We ran r2SCAN on an O atom (bonded to 2 Ga and 1 Zn; 3.24 Å from the defect) at an O vacancy (charge +2; the missing O was bonded to 2 In and 1 Ga; nearest metals Ga at 2.4 Å, In at 2.6 Å, Ga at 3.2 Å, In at 3.3 Å and Zn at 3.4 Å) in amorphous oxide with a metal composition of In:Ga:Zn = 3:1:2 (remark: such values missed their lab check; a learned potential made the glass) and found that its electric quadrupole coupling constant C_Q of the O-17 nucleus is 5.76 MHz and its quadrupolar asymmetry is 0.13.